Computed values

r²SCAN+rVV10 predicts that perovskite CaTiO3 with 2 K for Ca and 2 Nb for Ti in 8 formula units (one quasi-random cell, stress-free, space group Cc) (remark: not checked against measurements) has a mean bond length of Nb of 1.970 Å, a shortest bond of Nb of 1.903 Å, an effective coordination number of Nb of 5.8, a largest displacement of Nb from its ideal site of 0.14 Å and a largest displacement of O from its ideal site of 0.51 Å.